| formula | symmetry | lab value | functional | remark | formation energy [eV per atom] |
|---|---|---|---|---|---|
| Ti6V3WSi6 | P312 | - | optB88-vdW | - | -0.6 |
| Ba3Sc2O6 | I4/mmm | - | r²SCAN+rVV10 | - | -3.4 |
| cubic barium titanate | - | BaTiO3 (P4mm): formation enthalpy = -1653 kJ/mol (298 K) | DFT (PBEsol) | - | -3.3 |
| ordered K0.5Na1.5Se | P-4m2 | - | DFT (PBE) | - | -1.0 |
| orthorhombic NiGe | Pnma | - | DFT-LDA | doubtful: it includes the strain energy of another functional's geometry | -0.4 |
| RhCo2 | P-3m1 | - | SevenNet-0 (machine-learned potential) | - | 0.1 |
| dibarium nitride | R-3m | - | AM05 | - | -0.6 |
| TiZrPTe2 | R3m | - | MACE-MPA-0 (machine-learned potential) | doubtful: it includes the strain energy of another functional's geometry | -1.0 |
| ZrVP | Pnma | - | PET-MAD-S 1.6 (machine-learned potential) | - | -1.2 |
| ordered Ga0.6Al0.4As | R3m | - | PET-OMat-S (machine-learned potential) | - | -0.4 |
| monoclinic HfO2 | P21/c | formation enthalpy = -3.9547 eV/atom (monoclinic, 298 K) | AM05 | doubtful: it includes the strain energy of another functional's geometry | -3.5 |
| Sn2TeSe3 | C2/m | - | PBE+D3(BJ) | - | -0.3 |
| Cd2AsCl | P3m1 | - | MACE-MPA-0+D3(BJ) (machine-learned potential) | doubtful: it relaxed to a cell whose proportions differ from the given one's by over 8% | -0.4 |
| Sc5Ga3O12 | R3 | - | DFT (PBE) | - | -2.8 |
| Mg8ZnCdO10 | C2/m | - | revPBE | doubtful: it includes the strain energy of another functional's geometry | -2.3 |
| aluminum tantalate | Cmc21 | - | r2SCAN meta-GGA | - | -3.0 |